DFT results

[rev-vdW-DF2] fully passivated Si(100)-2×1 with one OH on each dimer atom along one side of the row and one H on each along the other, band of the O-H stretch of hydrogen-bonded OH bonded to Si (one mode per cell) at the reacting site before the step O-H* + O-MoO2Cl* → (O)2MoO2* + HCl (earlier: MoO2Cl2 binds at O-H and loses Cl as HCl), 1.2 nm² per periodic cell: harmonic frequency = 3423 cm⁻¹
[PBEsol at r²SCAN's lattice] GaN (gallium nitride), (B_Ga + N_i) complex, charge -1, Cs symmetry, local vibrational mode: the highest of 10, shared by the defect's N and B: harmonic vibrational frequency = 1234 cm⁻¹
[PBEsol] α-cristobalite SiO2(101) with a single-silanol density of 4.9 nm⁻², band of the Si-O stretch of OH bonded to Hf and Si (one mode per cell) at the reacting site after the step O-HfCl3* + MeNH2 → O-HfCl2(NHMe)* + HCl (earlier: HfCl4 binds at O-H and loses Cl as HCl), 1.6 nm² per periodic cell (remark: such values missed their lab check in r2SCAN+rVV10; another conformer than in r2SCAN+rVV10; the product may have lower forms): harmonic frequency = 814 cm⁻¹
[rev-vdW-DF2] Rh(111) (clean), band of the C-H stretch of CH bonded to two C and Co (5 modes per cell) at the reacting site after the step CoCp(CO)2 → Co(C5H5)(CO)* + CO*, 1.0 nm² per periodic cell (remark: such values missed their lab check in r2SCAN+rVV10; the product may have lower forms): mean harmonic wavenumber weighted by IR intensity = 3142 cm⁻¹
[r²SCAN+rVV10] bare β-Si3N4(0001), band of the rock of CH3 bonded to Si (the 3rd highest in wavenumber of 3 such; one mode per cell) at the reacting site after the step SiMe3(NMe2) → SiMe3* + NMe2*, 1.5 nm² cell (remark: such values missed their lab check in r2SCAN+rVV10; the product may have lower forms): harmonic frequency = 745 cm⁻¹
[PBEsol] Ir(111)-(2×2)-O (fcc hollow, 1/4 ML), band of the antisymmetric Pt-C stretch of CH bonded to two C and Pt (mixed with the skeletal bend at CH bonded to two C and Pt; one mode per cell) at the reacting site after the step Pt(MeCp)Me3 → C9H15Pt* + H* (Pt(MeCp)Me3 dissociates at a C-H bond of the ring's methyl), 1.0 nm² per periodic cell (remark: such values missed their lab check in r2SCAN+rVV10; the product may have lower forms): harmonic frequency = 297 cm⁻¹
[PBEsol] bare Ru(0001), band of the Ru-C stretch of CH bonded to two C and Ru (mixed with the skeletal bend at CH bonded to two C and Ru; one mode per cell) at the reacting site after the step C5H5* → C5H4* + H* (earlier: Cp is adsorbed alone), 1.0 nm² cell (remark: such values missed their lab check in r2SCAN+rVV10; the product may have lower forms): harmonic frequency = 395 cm⁻¹
[r²SCAN] c-BAs, (C_As + V_B) complex, charge 0, C3v symmetry, local vibrational mode: the 5th highest of 5, 2-fold degenerate, in a phonon gap (remark: its lab check passed, but had no case like this; a nearby empty level may soften the modes too much; another spin is lower in r2SCAN): harmonic vibrational frequency = 406 cm⁻¹, harmonic vibrational wavenumber after ¹²C → ¹³C isotopic substitution of the defect's C = 401 cm⁻¹
[r²SCAN] 4H-SiC (#186), defect pair of silicon-site vanadium and a carbon interstitial, 4H polytype, charge +3, Cs symmetry, local vibrational mode: the 4th highest of 4, mostly of atoms other than the defect's C, in a phonon gap (remark: its lab check passed, but had no case like this): harmonic vibrational frequency = 643 cm⁻¹
[r²SCAN+rVV10] hydroxylated monoclinic HfO2(-111), with 2.3 terminal OH and 2.3 bridging OH per nm², gain peak (mostly the antisymmetric C-H stretch of CH3 bonded to C) in the infrared difference spectrum (after less before, reacting groups only, field normal to the surface, 20 cm-1 line width) of the step O-H* + GaEt3 → O-GaEt2* + C2H6, 1.3 nm² cell (remark: such values missed their lab check in r2SCAN+rVV10; the product may have lower forms): harmonic frequency = 3072 cm⁻¹
[r²SCAN+rVV10] a-InGaZnO4 (6.9 OH/nm²), band of the twist of CH2 bonded to C and N (mixed with the wag of CH2 bonded to C and N; the higher in wavenumber of 2 such; one mode per cell) at the reacting site before the step O-SiH2(NEt2)* + H2O → O-SiH2(OH)* + HNEt2 (earlier: SiH2(NEt2)2 binds at O-H and loses NEt2 as HNEt2), 1.2 nm² per periodic cell (remark: such values missed their lab check in r2SCAN+rVV10; one small patch, and a learned potential made the glass): harmonic frequency = 1359 cm⁻¹
[r²SCAN+rVV10] bare Mo(110), band of the C-H stretch of CH3 bonded to C (the lower in wavenumber of 2 such; one mode per cell) at the reacting site before the step Et* + H* → C2H6 (earlier: C2H6 dissociates at a bond to H), 1.1 nm² cell (remark: such values missed their lab check in r2SCAN+rVV10): harmonic frequency = 2357 cm⁻¹, anharmonic frequency (Morse estimate) = 2226 cm⁻¹, harmonic wavenumber after deuteration (H → D) = 1721 cm⁻¹
[RPBE] diamond-cubic Ge (Fd-3m), S on Ge's site next to interstitial O, at the measured lattice, charge +2, Cs symmetry, local vibrational mode: the 3rd highest of 3: vibrational wavenumber in the harmonic approximation using a cell with 64 sites and a single k point = 307 cm⁻¹
[PBEsol] clean Si0.25Ge0.75(001)-2×1, band of the Si-H stretch of SiH bonded to two Ge and Si (one mode per cell) at the reacting site after the step PH3(g) → PH2* + H* (at the two atoms of one dimer (bare Si and bare Si)), 2.5 nm² cell (remark: the product may have lower forms): harmonic frequency = 2092 cm⁻¹
[RPBE at r²SCAN's lattice] ordered Hf0.5Zr0.5O2 (#7), (N_O + Si_Hf) complex, polar orthorhombic phase, Hf and Zr in alternate (001) planes, charge +2, at a 4-fold site of O, C1 symmetry, local vibrational mode: the highest of 4, mainly a stretch of O-N (remark: its lab check passed, but had no case like this): harmonic vibrational frequency = 1035 cm⁻¹